Simulation summary

[r2SCAN+rVV10] the (110) surface of polar orthorhombic (Pca21) ZrO2, polar axis c, with water at a chemical potential of -1.0 eV from a free molecule's energy at 0 K, lowest termination found (remark: not checked against measurements): water coverage = 8.1 H2O per nm²
[r2SCAN+rVV10] m-Hf0.5Zr0.5O2(-101) surface (P21/c phase), with water at a chemical potential of -1.5 eV from a free molecule's energy at 0 K, lowest termination found (remark: not checked against measurements): water coverage = 2.9 H2O per nm²